{"compound": "Ru(0001) surface covered by disordered RuO2 with 3.8 OH/nm² (Ru native-oxide model)", "system": "reaction O-H* + Hf(NMe2)4 → O-Hf(NMe2)3* + HNMe2 (Hf(NMe2)4 = tetrakis(dimethylamido)hafnium) at a full inhibitor layer of pyridine (bound by pyridine → pyridine*; 1.9 per nm²), less one molecule per cell,, 1.57 nm² surface unit cell", "method": "r²SCAN+rVV10", "remark": "not checked against measurements; one patch of a glass that a learned potential made", "reaction energy with the products still adsorbed, referenced to the separated reactants [eV]": -3.12, "overall reaction energy, separated reactants to separated products [eV]": -2.65}
{"compound": "bare (110) face of tungsten", "system": "reaction Hf(NO3)4 → HfN4O12* (with its ring open) at a full inhibitor layer of butanethiol (bound by BuSH → C4H9S* + ½ H2; 6.1 per nm²), less one molecule per cell,, 1.48 nm² surface unit cell", "method": "rev-vdW-DF2//r²SCAN+rVV10", "remark": "not checked against measurements; other bonds change too; the inhibitors move aside, over an unknown barrier; the reference layer relaxed to a lower form", "reaction energy with the products still adsorbed, referenced to the separated reactants [eV]": -9.85}
{"compound": "NiSi(010) without adsorbates, in the Pnma convention that takes b as the shortest axis", "system": "reaction C5H14NSi* → CH2* + C4H12NSi* at a full inhibitor layer of (dimethylamino)trimethylsilane (bound by SiMe3(NMe2) → SiC5H14N* + ½ H2; 0.9 per nm²), 1.13 nm² surface unit cell", "method": "optB88-vdW//r²SCAN+rVV10", "remark": "r2SCAN+rVV10 missed its lab check on layers' densities and losses; the products may lie far above their lowest places; the slab has a lower form", "E_rxn, adsorbed final state [eV]": 0.98}
{"compound": "bare (111) face of copper", "system": "reaction Ru(C6H6)(chd) → C12H13Ru* + H* (by C-H scission; Ru(C6H6)(chd) = (benzene)(1,3-cyclohexadiene)ruthenium) at a full inhibitor layer of aniline (bound by aniline → C6H6N* + ½ H2; 5.4 per nm²), less one molecule per cell,, 1.48 nm² surface unit cell", "method": "optB88-vdW//r²SCAN+rVV10", "remark": "not checked against measurements; a surface atom is drawn up, over an unknown barrier", "reaction energy with the products still adsorbed, referenced to the separated reactants [eV]": 2.27}